Relaxed structures from a DFT study of an ordered monolayer of the amine C8H19N (R-NH2 → RNH2*, R = octyl) on bare TiC(100)

They can include metastable forms, forms that only their symmetry keeps from distorting, and reference structures, such as a clean host or a free molecule. Many lattices were held, and may come from another functional. Learned potentials proposed many of the starting structures, and made any amorphous part.

A slab (16 C, 19 H, 1 N and 8 Ti atoms), relaxed in rev-vdW-DF2 with the first 8 atoms held:
44
Lattice="-0.8474 4.2368 0 -4.2368 -0.8474 0 0 0 36" pbc="T T F"
Ti -2.118 -0.424 1
C 0 0 1
C -2.542 1.695 1
Ti -0.424 2.118 1
C -2.118 -0.424 3.16
Ti 0 0 3.16
Ti -2.542 1.695 3.16
C -0.424 2.118 3.16
C -4.236 -0.847 5.318
Ti -2.118 -0.422 5.304
Ti -4.658 1.272 5.305
C -2.542 1.694 5.304
Ti -0.002 0.001 7.366
Ti -2.527 1.702 7.467
C -0.435 2.115 7.508
C -2.968 3.806 7.513
H -3.787 1.781 9.732
N -2.781 1.589 9.806
H -2.674 0.585 9.979
H -1.859 3.385 10.356
C -2.116 2.41 10.822
H -1.157 1.925 11.076
H -3.892 3.142 11.8
C -2.95 2.633 12.085
H -3.247 1.649 12.498
H -1.078 0.186 12.754
C -2.242 3.445 13.17
H -1.311 2.926 13.466
H -3.186 -0.028 14.114
C -3.108 3.678 14.408
H -3.438 2.698 14.807
H -1.22 1.2 15.121
C -1.558 0.221 15.518
H -1.485 3.92 15.815
H -3.339 1.011 16.461
C -2.43 0.452 16.752
H -2.786 -0.526 17.132
H -1.356 2.174 17.494
C -1.712 1.198 17.877
H -0.804 0.635 18.161
H -3.476 2.014 18.878
C -2.577 1.421 19.117
H -2.916 0.462 19.543
H -2.021 1.957 19.903

A slab (16 C, 19 H, 1 N and 8 Ti atoms), relaxed in rev-vdW-DF2 with the first 8 atoms held:
44
Lattice="-0.8474 4.2368 0 -4.2368 -0.8474 0 0 0 36" pbc="T T F"
Ti -2.118 -0.424 1
C 0 0 1
C -2.542 1.695 1
Ti -0.424 2.118 1
C -2.118 -0.424 3.16
Ti 0 0 3.16
Ti -2.542 1.695 3.16
C -0.424 2.118 3.16
Ti -2.121 -0.424 5.305
C 0 0 5.305
C -2.543 1.695 5.317
Ti -0.424 2.118 5.305
Ti -2.541 1.697 7.365
C -2.11 -0.422 7.508
C -4.656 1.268 7.514
Ti -0.859 4.234 7.465
N -4.042 -0.784 9.821
H -3.223 -0.172 9.755
H -1.481 1.259 10.114
H -4.563 2.518 10.073
C -0.838 0.584 10.719
H -1.475 -0.261 11.035
H -3.869 1.294 11.6
C -0.336 1.355 11.942
H -1.198 1.894 12.382
H -3.848 3.417 12.643
C -3.896 -0.309 13.043
H -1.193 3.974 13.377
H -2.824 1.361 13.905
C -3.505 0.555 14.242
H -4.41 1.07 14.621
H -2.773 3.536 15.032
C -2.851 -0.209 15.392
H -4.37 3.21 15.715
H -1.852 1.498 16.271
C -2.521 0.677 16.593
H -3.449 1.166 16.947
H -1.791 3.678 17.398
C -1.873 -0.077 17.754
H -3.387 3.335 18.067
H -0.879 1.632 18.685
C -1.558 0.807 18.96
H -2.475 1.258 19.374
H -1.076 0.232 19.766

A slab (16 C, 19 H, 1 N and 8 Ti atoms), relaxed in rev-vdW-DF2 with the first 8 atoms held:
44
Lattice="-0.8474 4.2368 0 -4.2368 -0.8474 0 0 0 36" pbc="T T F"
Ti -2.118 -0.424 1
C 0 0 1
C -2.542 1.695 1
Ti -0.424 2.118 1
C -2.118 -0.424 3.16
Ti 0 0 3.16
Ti -2.542 1.695 3.16
C -0.424 2.118 3.16
C 0 0 5.317
Ti -4.658 1.271 5.304
C -2.543 1.695 5.304
Ti -2.965 3.813 5.304
Ti -0.85 4.234 7.365
C -2.122 -0.421 7.514
Ti -2.532 1.698 7.467
C -0.432 2.117 7.51
H -3.564 1.031 9.752
N -2.733 1.627 9.824
H -1.08 0.398 10.1
H -3.043 2.564 10.088
C -1.708 1.078 10.714
H -1.056 1.908 11.039
H -2.963 -0.446 11.588
C -2.223 0.305 11.932
H -1.377 -0.274 12.35
H -3.713 1.705 12.672
C -2.847 1.134 13.055
H -2.112 1.887 13.402
H -4.035 -0.467 13.895
C -3.283 0.271 14.239
H -2.418 -0.325 14.587
H -4.722 1.655 15.082
C -3.853 1.058 15.419
H -3.097 1.792 15.765
H -0.804 0.3 16.252
C -4.268 0.171 16.592
H -3.403 -0.443 16.907
H -1.425 2.413 17.477
C -0.563 1.797 17.795
H -4.026 1.665 18.133
H -1.772 0.202 18.667
C -0.977 0.906 18.965
H -0.127 0.309 19.334
H -1.358 1.502 19.81

A slab (36 C, 38 H, 2 N and 20 Ti atoms), relaxed in rev-vdW-DF2 with the first 20 atoms held:
96
Lattice="0 11.0156 0 -4.2368 -0.8474 0 0 0 36" pbc="T T F"
Ti -2.118 -0.424 1
C 0 0 1
C -2.542 1.695 1
Ti -0.424 2.118 1
Ti -2.966 3.813 1
C -0.847 4.237 1
C -3.39 5.931 1
Ti -1.271 6.355 1
Ti -3.813 8.05 1
C -1.695 8.474 1
C -2.118 -0.424 3.16
Ti 0 0 3.16
Ti -2.542 1.695 3.16
C -0.424 2.118 3.16
C -2.966 3.813 3.16
Ti -0.847 4.237 3.16
Ti -3.39 5.931 3.16
C -1.271 6.355 3.16
C -3.813 8.05 3.16
Ti -1.695 8.474 3.16
C -2.543 1.697 5.311
Ti -0.425 2.13 5.294
Ti -2.965 3.812 5.308
C -0.847 4.236 5.31
C -3.389 5.931 5.321
Ti -1.271 6.354 5.305
Ti -3.815 8.05 5.31
C -1.696 8.474 5.312
Ti -2.117 10.58 5.295
C 0 11.012 5.314
Ti -0.003 0.011 7.374
Ti -2.54 1.684 7.374
Ti -3.39 5.931 7.374
C -2.122 -0.403 7.512
C -0.42 2.103 7.51
C -2.967 3.813 7.516
Ti -0.846 4.226 7.473
C -1.271 6.362 7.53
C -3.809 8.055 7.52
Ti -1.704 8.468 7.477
N -0.822 4.302 9.799
H -0.683 5.317 9.825
N -1.616 8.673 9.816
H -0.595 8.648 9.883
H -1.915 9.647 9.913
H -3.234 2.434 9.959
H -1.781 4.116 10.105
H -2.68 6.897 10.177
H -0.809 1.658 10.461
C -4.076 2.723 10.618
C -2.275 7.753 10.758
H -3.138 8.267 11.218
C -0.439 2.328 11.262
H -3.66 3.375 11.415
H -0.455 6.773 11.358
H -2.843 0.357 11.541
C -1.347 7.216 11.845
H -1.314 2.628 11.871
H -2.449 5.378 12.083
C -3.674 0.751 12.157
H -0.484 10.719 12.312
H -0.969 8.053 12.461
C -2.014 6.164 12.731
H -3.212 1.482 12.851
C -0.055 0.473 12.986
H -0.196 5.091 13.187
H -2.866 6.619 13.269
H -2.476 9.527 13.378
H -0.908 0.879 13.562
C -1.064 5.507 13.732
H -2.162 3.652 13.858
C -3.299 9.993 13.952
H -0.144 8.993 14.294
H -0.652 6.276 14.413
H -2.824 -0.228 14.56
C -1.718 4.394 14.551
H -4.135 2.434 14.908
C -3.919 8.958 14.89
H -2.561 4.809 15.133
H -2.08 7.905 15.307
H -1.841 1.814 15.548
C -0.752 3.675 15.493
H -0.512 10.272 15.453
C -2.915 8.356 15.873
H -0.321 4.405 16.206
H -3.953 6.471 16.247
C -1.403 2.53 16.269
H -2.465 9.172 16.471
H -3.825 0.525 16.642
C -3.517 7.312 16.812
H -2.252 2.925 16.854
C -0.442 1.791 17.2
H -0.085 8.593 17.43
H -2.756 6.898 17.493
H -0.946 0.959 17.718
H -0.036 2.466 17.971

A slab (36 C, 38 H, 2 N and 20 Ti atoms), relaxed in rev-vdW-DF2 with the first 20 atoms held:
96
Lattice="5.9315 3.3894 0 -3.3894 5.9315 0 0 0 36" pbc="T T F"
C 0 0 1
Ti -0.424 2.118 1
C 1.695 2.542 1
Ti 3.813 2.966 1
C -0.847 4.237 1
Ti 1.271 4.66 1
C 3.389 5.084 1
Ti -1.271 6.355 1
C 0.847 6.779 1
Ti 2.966 7.202 1
Ti 0 0 3.16
C -0.424 2.118 3.16
Ti 1.695 2.542 3.16
C 3.813 2.966 3.16
Ti -0.847 4.237 3.16
C 1.271 4.66 3.16
Ti 3.389 5.084 3.16
C -1.271 6.355 3.16
Ti 0.847 6.779 3.16
C 2.966 7.202 3.16
Ti -0.424 2.129 5.29
C 1.695 2.541 5.309
Ti 3.815 2.954 5.289
C -0.844 4.24 5.323
Ti 1.257 4.67 5.301
C 3.389 5.088 5.307
C -3.387 5.928 5.308
Ti -1.256 6.346 5.304
C 0.845 6.777 5.314
Ti 2.967 7.203 5.303
Ti 0.001 0.012 7.364
Ti 1.696 2.544 7.367
Ti 3.388 5.072 7.359
C -0.423 2.104 7.491
C 3.807 2.982 7.492
Ti -0.836 4.231 7.48
C 1.285 4.65 7.524
C -1.29 6.361 7.532
Ti 0.858 6.792 7.471
C 2.958 7.197 7.511
H -2.083 3.833 9.624
N 0.794 6.884 9.798
N -1.095 3.99 9.871
H -0.211 6.761 9.949
H 2.151 8.475 9.884
H -0.567 1.988 9.964
H 1.274 6.016 10.059
H 1.441 3.585 10.305
H -1.057 4.859 10.414
H 3.939 2.903 10.516
C 1.331 8.058 10.503
C -0.556 2.856 10.646
C 0.865 3.124 11.134
H 1.353 2.157 11.357
H -1.199 2.616 11.52
H -2.529 5.893 11.716
H 2.554 6.904 11.85
C 1.874 7.777 11.901
H 2.959 4.705 12.219
H 0.474 4.989 12.207
C 0.92 3.991 12.396
C 2.643 8.972 12.461
H 5.352 3.906 12.568
H 1.052 7.492 12.587
C 2.332 4.165 12.955
H 2.796 3.166 13.072
H 0.286 3.52 13.173
H -0.966 6.696 13.53
H -1.956 4.409 13.693
C -2.597 5.306 13.794
H 4.397 5.623 14.19
H 1.898 5.887 14.199
H 1.011 1.457 14.34
C 2.363 4.888 14.301
C -1.75 6.478 14.284
H 2.576 8.444 14.561
C 3.767 5.036 14.887
H 4.24 4.038 14.957
H 1.73 4.332 15.02
H 0.557 7.602 15.382
H -0.453 5.331 15.585
C -1.09 6.234 15.64
H 2.515 2.398 16.12
C -0.249 7.417 16.118
H -0.079 2.995 16.192
H 3.328 6.701 16.196
C 3.784 5.697 16.266
H -1.87 6.011 16.394
C -0.743 2.417 16.857
H -0.292 1.419 16.99
H 3.139 5.115 16.951
H 0.985 6.302 17.53
C 0.356 7.207 17.504
H -0.749 2.917 17.838
H 0.985 8.06 17.807
H -0.434 7.086 18.264

A slab (36 C, 38 H, 2 N and 20 Ti atoms), relaxed in rev-vdW-DF2 with the first 20 atoms held:
96
Lattice="0 11.0156 0 -4.2368 -0.8474 0 0 0 36" pbc="T T F"
Ti -2.118 -0.424 1
C 0 0 1
C -2.542 1.695 1
Ti -0.424 2.118 1
Ti -2.966 3.813 1
C -0.847 4.237 1
C -3.39 5.931 1
Ti -1.271 6.355 1
Ti -3.813 8.05 1
C -1.695 8.474 1
C -2.118 -0.424 3.16
Ti 0 0 3.16
Ti -2.542 1.695 3.16
C -0.424 2.118 3.16
C -2.966 3.813 3.16
Ti -0.847 4.237 3.16
Ti -3.39 5.931 3.16
C -1.271 6.355 3.16
C -3.813 8.05 3.16
Ti -1.695 8.474 3.16
Ti -2.118 -0.422 5.31
C -0.002 0 5.311
C -2.542 1.692 5.31
Ti -0.421 2.107 5.293
Ti -2.968 3.825 5.295
C -0.849 4.241 5.312
C -3.388 5.932 5.313
Ti -1.273 6.355 5.31
Ti -3.814 8.051 5.305
C -1.696 8.474 5.323
Ti -2.546 1.706 7.372
Ti -0.843 4.225 7.372
Ti -1.698 8.474 7.377
C -2.124 -0.425 7.513
Ti -0.002 0.012 7.476
C -0.426 2.134 7.506
C -2.959 3.792 7.511
Ti -3.4 5.934 7.478
C -1.255 6.356 7.516
C -3.813 8.047 7.536
N -3.118 5.757 9.802
H -2.153 6.101 9.818
H -0.292 9.968 9.83
N -0.143 10.982 9.814
H -1.989 0.964 9.858
H -3.089 4.737 9.881
H -3.447 10.314 10.196
H -0.536 7.812 10.256
H -0.225 2.621 10.453
C -1.178 0.697 10.566
C -3.98 6.409 10.798
H -2.72 8.126 11.074
C -0.634 1.95 11.234
H -1.632 0.052 11.347
H -2.489 3.059 11.402
H -0.256 6.49 11.408
C -3.23 7.375 11.709
H -4.029 0.818 11.895
C -1.695 2.669 12.067
H -0.767 9.369 12.142
H -0.692 4.575 12.274
H -2.434 6.835 12.253
H -2.191 1.934 12.732
C -4.158 8.077 12.696
H -3.001 9.896 12.849
C -1.129 3.796 12.928
H -2.988 4.858 13.281
H -0.374 8.173 13.371
H -0.288 3.4 13.529
C -3.479 9.163 13.529
H -1.018 0.177 13.854
C -2.155 4.428 13.869
H -2.657 8.718 14.119
H -1.11 6.299 14.165
H -2.61 3.633 14.492
C -0.207 10.743 14.459
H -3.258 0.683 14.648
C -1.561 5.499 14.784
H -0.7 10.011 15.127
H -3.405 6.554 15.173
C -3.788 -0.031 15.308
H -0.725 5.06 15.36
H -1.318 2.034 15.522
C -2.571 6.118 15.75
H -3.01 -0.485 15.951
H -1.51 8 16.077
C -0.553 1.577 16.177
H -3.602 2.545 16.445
H -3.018 5.317 16.368
C -1.968 7.185 16.664
H -1.094 0.857 16.817
C -4.158 1.811 17.053
H -1.18 6.762 17.308
H -2.734 7.635 17.317
H -0.685 3.207 17.626
H -3.446 1.375 17.773

A slab (20 C, 19 H, 1 N and 12 Ti atoms), relaxed in rev-vdW-DF2 with the first 12 atoms held:
52
Lattice="-3.3894 5.9315 0 -4.2368 -0.8474 0 0 0 36" pbc="T T F"
Ti -2.118 -0.424 1
C 0 0 1
Ti -4.66 1.271 1
C -2.542 1.695 1
C -5.084 3.389 1
Ti -2.966 3.813 1
C -2.118 -0.424 3.16
Ti 0 0 3.16
C -4.66 1.271 3.16
Ti -2.542 1.695 3.16
Ti -5.084 3.389 3.16
C -2.966 3.813 3.16
Ti -2.118 -0.424 5.306
C 0 0 5.311
Ti -4.658 1.259 5.291
C -2.542 1.692 5.313
C -5.084 3.391 5.312
Ti -2.968 3.825 5.291
Ti -2.545 1.703 7.37
Ti -5.083 3.379 7.372
C -2.116 -0.42 7.513
C -4.664 1.289 7.515
C -2.963 3.803 7.504
Ti -7.622 5.078 7.478
N -0.063 0.095 9.807
H -0.616 0.957 9.855
H -4.739 4.382 9.937
H -3.355 -0.521 10.131
H -2.374 3.614 10.277
C -4.04 4.93 10.599
H -4.159 2.164 11.147
C -2.983 3.974 11.13
H -4.634 5.323 11.448
H -6.54 3.677 11.809
H -1.812 1.569 11.913
C -3.602 2.789 11.872
H -3.692 0.077 12.625
C -2.581 1.933 12.622
H -4.354 3.16 12.595
H -2.039 2.57 13.347
C -3.206 0.748 13.36
H -4.758 5.548 13.568
H -4.02 1.115 14.013
H -6.711 4.027 14.097
C -2.214 -0.056 14.202
C -6.231 4.653 14.873
H -1.771 0.604 14.974
H -4.415 3.445 15.019
H -7.048 4.983 15.538
C -5.236 3.803 15.663
H -5.725 2.919 16.105
H -4.782 4.379 16.486

A slab (20 C, 19 H, 1 N and 12 Ti atoms), relaxed in rev-vdW-DF2 with the first 12 atoms held:
52
Lattice="-3.3894 5.9315 0 -4.2368 -0.8474 0 0 0 36" pbc="T T F"
Ti -2.118 -0.424 1
C 0 0 1
Ti -4.66 1.271 1
C -2.542 1.695 1
C -5.084 3.389 1
Ti -2.966 3.813 1
C -2.118 -0.424 3.16
Ti 0 0 3.16
C -4.66 1.271 3.16
Ti -2.542 1.695 3.16
Ti -5.084 3.389 3.16
C -2.966 3.813 3.16
Ti -4.658 1.258 5.292
C -2.542 1.69 5.313
C -5.086 3.391 5.312
Ti -2.969 3.825 5.289
Ti -5.51 5.505 5.306
C -3.389 5.93 5.314
Ti -2.543 1.704 7.366
Ti -5.084 3.377 7.372
C -2.106 -0.421 7.517
C -4.664 1.293 7.507
C -2.962 3.804 7.501
Ti -3.402 5.914 7.485
N -4.05 -0.554 9.813
H -3.031 -0.424 9.796
H -4.465 0.386 9.828
H -3.265 3.45 10.175
H -6.086 3.341 10.92
H -4.716 5.298 10.929
C -2.945 4.062 11.038
C -3.62 5.428 10.977
H -2.952 1.312 11.728
H -0.027 0.043 11.92
H -1.491 2.089 12.353
C -3.241 3.364 12.365
C -2.582 1.994 12.52
H -4.337 3.255 12.487
H -2.915 4.014 13.2
H -5.917 5.235 13.361
C -2.839 1.381 13.899
H -1.086 0.113 13.978
C -2.179 0.023 14.127
H -3.931 1.289 14.057
H -2.486 2.086 14.677
H -5.524 3.289 14.992
C -5.84 5.383 15.52
H -3.544 -0.627 15.672
C -5.187 4.02 15.746
H -4.09 4.086 15.665
H -2.092 0.169 16.281
H -5.426 3.612 16.74

A slab (20 C, 19 H, 1 N and 12 Ti atoms), relaxed in rev-vdW-DF2 with the first 12 atoms held:
52
Lattice="-3.3894 5.9315 0 -4.2368 -0.8474 0 0 0 36" pbc="T T F"
Ti -2.118 -0.424 1
C 0 0 1
Ti -4.66 1.271 1
C -2.542 1.695 1
C -5.084 3.389 1
Ti -2.966 3.813 1
C -2.118 -0.424 3.16
Ti 0 0 3.16
C -4.66 1.271 3.16
Ti -2.542 1.695 3.16
Ti -5.084 3.389 3.16
C -2.966 3.813 3.16
Ti -2.118 -0.423 5.306
C 0 0 5.314
Ti -4.658 1.258 5.292
C -2.541 1.69 5.314
C -5.084 3.391 5.31
Ti -2.968 3.825 5.289
Ti -2.545 1.703 7.371
Ti -5.083 3.379 7.365
C -2.119 -0.421 7.516
C -4.665 1.289 7.518
C -2.963 3.804 7.495
Ti -7.62 5.075 7.487
N -0.122 0.081 9.856
H -0.642 0.966 9.869
H -5.053 4.642 9.915
H -2.647 3.59 10.067
H -3.444 -0.577 10.276
C -4.231 4.948 10.586
H -4.004 2.833 10.879
C -3.358 3.731 10.901
H -4.681 5.335 11.526
H -5.387 1.421 11.748
C -2.635 3.765 12.248
H -6.147 3.754 12.286
H -2.642 1.616 12.438
C -1.913 2.446 12.532
H -3.366 3.961 13.056
H -4.016 0.012 13.42
C -5.489 1.526 13.908
H -1.305 0.215 14.038
H -4.75 2.344 14.009
C -4.807 0.185 14.178
H -2.015 2.558 14.689
H -6.098 4.483 15.116
C -4.2 0.08 15.577
H -3.47 0.899 15.718
H -3.394 4.683 15.741
C -6.912 4.667 15.838
H -0.757 1.093 16.328
H -6.48 4.621 16.85
